Crystal; Symmetry; System; Functional; Remark; Result
ZnSiP2; P3m1; (11-20) surface, 5.7 Å film; DFT-PBE; doubtful; density of states within about 0.2 eV of the Fermi level 0.260 states/eV per atom
BiSbSe3; Pnma, No. 62; (100) face, 5.8 Å thick; DFT-PBE; -; electron affinity 4.47 eV
Nb3AsP2; Imm2, No. 44; (010) face, 10.1 Å thick; PET-OMat-S (machine-learned potential); -; surface energy 2.32 J/m2
HfZrSe3Te; P3m1; neutral Hf-on-Zr antisite, 24-atom cell; DFT (LDA); -; density of states within about 0.4 eV of the Fermi level 0.202 states/eV per atom